Simulation summary

Q: What does DFT-r2SCAN give for CaCu₄P₂ (space group R3̄m, rhombohedral) (+1% equibiaxial strain in (0001)) (remark: without LO-TO splitting)?
A: The maximum zone-center phonon frequency (no LO-TO splitting) is 296 cm⁻¹.